Calculated properties

ordered AlP0.8Sb0.2 (space group R3m, #160), +0.5% (0001) biaxial strain by r2SCAN → strain energy 0.617 meV/atom, mean biaxial stress (tension positive) 0.883 GPa
Pb4SnTe5 (space group R-3m, #166), -2% (0001) biaxial strain by r2SCAN+rVV10 → strain energy 5.792 meV/atom, mean biaxial stress (tension positive) -1.385 GPa
TeS2 (tellurium disulfide) (space group C2, #5), +1.2% (100) biaxial strain by r2SCAN+D4 → strain energy 1.176 meV/atom, mean biaxial stress (tension positive) 0.597 GPa
ordered ZrMoAl0.75Ga0.25 (space group Amm2, #38), (001) in-plane biaxial strain of +2.4%, no out-of-plane cell relaxation by PET-OMat-S (machine-learned potential) → strain energy 19.65 meV/atom, mean biaxial stress (tension positive) 6.850 GPa